{"formula": "Si(100)(2×1) with two F atoms per dimer (one on each Si)", "case": "etch step (*Si)CF3 + HF(g) → *SiF + CHF3(g) (HF breaking the last C-Si back bond; once the site has reacted with 2 F2; C in place of the reacting Si atom), 1.18 nm² cell", "xc": "HSE06-D3(BJ)//r2SCAN+rVV10 with a CCSD(T) cluster correction", "remark": "r2SCAN+rVV10 missed its lab check on barriers", "forward barrier from the adsorbed state [eV]": 2.24, "E(TS) − E(separated reactants) [eV]": 2.00, "effective activation energy Ea,eff (largest rise from any state to any subsequent state, desorption included) [eV]": 2.24}
{"formula": "amorphous SiO2 with 4.1 OH per nm²", "case": "reaction OH* + MeSH → SMe* + H2O (MeSH = methanethiol), 1.45 nm² cell", "xc": "ωB97M-V//r2SCAN+rVV10", "remark": "r2SCAN+rVV10 missed its lab check on barriers; one patch of a glass that a learned potential made; the adsorbed and transition states count from slightly different forms of the surface; the reference surface relaxed to a lower form; the slab has a lower form", "activation energy Ea referenced to the adsorbed state [eV]": 2.00}
{"formula": "slab of Si₀.₅Ge₀.₅(100) with OH and H bonded to the Si and Ge atoms of each dimer, respectively, on alternating sides of the row", "case": "etch step (*Ge)(*GeH)(*Si)Si(OH) + HCl(g) → (*Ge)(*GeH)(*Si)SiCl + H2O(g) (HCl replacing OH), at the Si that starts bonded to O at 1.66, Si at 2.36, Ge at 2.40 and Ge at 2.47 Å, whose 1.66 Å bond breaks, 1.22 nm² cell", "xc": "r2SCAN+rVV10", "remark": "this method missed its lab check on barriers; one random arrangement of the alloy", "forward barrier from the adsorbed state [eV]": 0.81, "E(TS) − E(separated reactants) [eV]": 0.32, "activation energy of the reverse reaction starting from the adsorbed products [eV]": 0.97}
{"formula": "amorphous AlN network", "case": "reaction Al-N + NH3 → Al-NH2 + H-N of one molecule with one Al-N bond, at the bond with the lowest transition state found", "xc": "r2SCAN+rVV10", "remark": "barely checked against measurements; a learned potential made the glass; probably about 0.2 eV too low, to judge by coupled cluster on molecules; the search is unsure in glasses with a metal; the molecule may have easier ways to react; the attacked bond doesn't fully break; includes the molecule's move from another atom, where it may react more easily", "energy barrier relative to the most stable pre-reaction complex at the bond [eV]": 0.11}
{"formula": "amorphous Si3N4 with 4.3 NH2 and 4.3 NH per nm²", "case": "reaction N-H* + EtI → N-C2H5* + HI (EtI = iodoethane), 1.16 nm² cell", "xc": "r2SCAN+rVV10", "remark": "this method missed its lab check on barriers; its edge-sharing tetrahedra may be unusually reactive; one patch of a glass that a learned potential made; the slab has a lower form", "activation energy Ea referenced to the adsorbed state [eV]": 1.23, "apparent barrier (transition state vs. separated reactants) [eV]": 0.63}
{"formula": "a-HfO₂ with a surface OH coverage of 6.7 per nm²", "case": "reaction Hf(NEtMe)4 → HfC12H32N4(H)* (in which the surface's O-H bond parts, with what it took from the surface in brackets; Hf(NEtMe)4 = tetrakis(ethylmethylamido)hafnium) at a full inhibitor layer of aniline (bound by aniline + OH* → C6H6N* + H2O; 4.2 per nm²), less one molecule per cell,, 1.19 nm² cell", "xc": "optB88-vdW//r2SCAN+rVV10", "remark": "not checked against measurements; crowded by its periodic images; one patch of a glass that a learned potential made", "activation energy Ea referenced to the adsorbed state [eV]": 0.24}
{"formula": "Mo(110) with a terrace Br coverage of 0.9 nm⁻²", "case": "etch step *MoBr2 + *Br → MoBr3(g) (the Mo is an adatom, and takes Br from the terrace), 1.12 nm² cell", "xc": "RPBE//r2SCAN+rVV10", "remark": "not checked against measurements; a higher saddle may lie on the way; other bonds change too; the saddle may be that of another motion", "Ea [eV]": 0.68, "activation energy of the reverse reaction, measured from the adsorbed products [eV]": 0.10}
{"formula": "hydrogen-covered germanium (111) surface", "case": "reaction SiH2Cl2(g) + H* → SiH2Cl* + HCl(g) (exchange with a surface group; the two bonds swap partners) at a surface Ge atom, 1.25 nm² cell", "xc": "ωB97M-V//r2SCAN+rVV10 with a CCSD(T) cluster correction", "remark": "not checked against measurements", "Ea (relative to the adsorbed state) [eV]": 2.22, "apparent activation energy (TS relative to the separated reactants) [eV]": 1.94, "reverse reaction barrier relative to the adsorbed product state [eV]": 1.71, "Ea,overall incl. desorption (largest energy increase from any state to a later one) [eV]": 2.22}
{"formula": "H-terminated Al₀.₂₅Ga₀.₇₅N(0001)", "case": "reaction H* + H* → H2(g) (recombinative desorption) at two neighbouring top atoms (Ga-H and Ga-H), H on three top atoms in four, 1.04 nm² cell", "xc": "rev-vdW-DF2//r2SCAN+rVV10", "remark": "r2SCAN+rVV10 missed its lab check on barriers; one random arrangement of the alloy", "Ea [eV]": 2.38, "reverse reaction barrier relative to the adsorbed product state [eV]": 0.33}